PBEsol on HSE06 geometries predicts that a Ga–vacancy defect pair (GaAl–VAl) in aluminum nitride (charge -1, spin 1, about C1 symmetry, nucleus: Al with 4 N at 1.86 to 1.89 Å, 3.8 Å from the atom with the most spin, mean of 2 alike) (remark: the isotropic part lacks core polarization) has a ²⁷Al isotropic hyperfine coupling constant of -10.9 MHz and a ²⁷Al dipolar hyperfine coupling b (A∥ = a_iso + 2b) of 0.55 MHz. r²SCAN on HSE06 geometries predicts that F on O's site next to Y on Al's site in alpha-Al2O3 (R-3c) (charge 0, spin 1/2, about C1 symmetry, nucleus: Al with 6 O at 1.77 to 2.00 Å, 3.6 Å from the atom with the most spin) (remark: this charge is never the stable one; the isotropic part lacks core polarization) has a ²⁷Al isotropic hyperfine coupling constant of 31.6 MHz and a ²⁷Al dipolar hyperfine coupling b (A∥ = a_iso + 2b) of 1.42 MHz.